cubic Cs2SrVI6 (cesium strontium vanadium iodide) [Fm-3m, No. 225]
functional: DFT-HSE06
calculated band gap: 3.67 eV

monoclinic C2H7FeO8P [P21/c, No. 14]
functional: DFT-HSE06
calculated band gap: 4.07 eV

orthorhombic La2Rh2PdSi3 (lanthanum rhodium palladium silicide) [Amm2, No. 38]
functional: DFT-r2SCAN
calculated band gap: 0.00 eV

orthorhombic Ba2MnPaS5 (barium manganese protactinium sulfide) [Cmc21, No. 36]
functional: DFT-HSE06
calculated band gap: 1.62 eV

NaNi4(PO4)3 [Pnnm]
functional: DFT-HSE06
calculated band gap: 4.44 eV

orthorhombic TbYAg2Se4 (terbium yttrium silver selenide) [Cmm2, No. 35]
functional: DFT-HSE06
remark: 4f levels left out
calculated band gap: 1.82 eV

orthorhombic NbPdTe5 (niobium palladium telluride) [Pnma, No. 62]
functional: DFT-HSE06
calculated band gap: 0.00 eV

hexagonal BaCu(CO3)F2 [P63/m, No. 176]
functional: DFT-HSE06
calculated band gap: 3.84 eV

cubic Ba2DyBiO6 (barium dysprosium bismuth oxide) [Fm-3m, No. 225]
functional: DFT-HSE06
remark: 4f levels left out
calculated band gap: 3.77 eV

monoclinic Sc6SnTe5 (scandium tin telluride) [C2/m, No. 12]
functional: DFT-HSE06
calculated band gap: 0.00 eV

tetragonal SrCrFeP2 (strontium chromium iron phosphide) [I-4m2, No. 119]
functional: DFT-HSE06
calculated band gap: 0.00 eV

rhombohedral KSr3IrO6 (potassium strontium iridium oxide) [R-3c, No. 167]
functional: DFT-r2SCAN
calculated band gap: 0.13 eV

Sr2InS4 [P-1]
functional: DFT-HSE06
calculated band gap: 2.76 eV

cubic Y8S7 (yttrium sulfide) [Fm-3m, No. 225]
functional: DFT-HSE06
calculated band gap: 0.00 eV

rhombohedral As3Se2 [R-3m, No. 166]
functional: r2SCAN+rVV10
calculated band gap: 0.00 eV
lab value: As3Se2 (amorphous): optical gap 1.85 eV (film, unimplanted, optical absorption)

monoclinic AuGe2Te2 [C2/c, No. 15]
functional: DFT-HSE06
calculated band gap: 0.00 eV